Simulation summary

According to DFT (LDA), orthorhombic NbTi2HfSi8 (Amm2) ((001) plane strained biaxially by +3%) has a calculated band-gap energy of 0.00 eV. According to DFT-PBEsol, monoclinic W3HfSi3Ge (Pm) has a calculated band-gap energy of 0.00 eV.